Simulation summary

tetragonal VNi6Si (P4/mmm) was studied in PET-OMat-S (machine-learned potential), where its enthalpy of formation equals -0.3 eV atom⁻¹.
Within rVV10, tetragonal CClN (I4mm) (P = 1.5 GPa) (remark: doubtful: two programs disagree under rVV10) is found to have an effective mass of electrons of 1.14 m0.
monoclinic Ag4Au5Zn (P2/m) was studied in r2SCAN+SOC, where its mean density of states in a window of roughly ±0.2 eV centred on EF equals 0.269 states/eV per atom.
Within SCAN, tetragonal Sr2InAg4Ga3 (P-4m2) is found to have an index of refraction at 589 nm of 1.433, an index of refraction at 193 nm of 1.009 and an extinction coefficient k at 193 nm of 1.635.
Within PBEsol+DMFT, tetragonal NbW2Re4 (I4mm) is found to have a largest lasting magnetic moment of any d shell in the paramagnetic regime of 0.003 μ_B, a largest equal-time local magnetic moment of any d shell of 1.690 μ_B and a quasiparticle mass enhancement of 1.011.
Within PET-OMAD-S+D3(BJ) (machine-learned potential), trigonal Al6Se5S (P3m1) (remark: without LO-TO splitting) is found to have a highest phonon wavenumber at q = 0 (without LO–TO splitting) of 467 cm^-1.
Within PBEsol+DMFT, hexagonal Pd6In2SnSb (P-6m2) is found to have a largest lasting magnetic moment of any d shell in the paramagnetic regime of 0.019 μ_B, a largest equal-time local magnetic moment of any d shell of 0.691 μ_B and a quasiparticle mass enhancement of 1.017.
Within SevenNet-0 (machine-learned potential), monoclinic Na3SiTe3 (C2/m) (remark: without LO-TO splitting) is found to have a highest phonon wavenumber at q = 0 (without LO–TO splitting) of 423 cm^-1.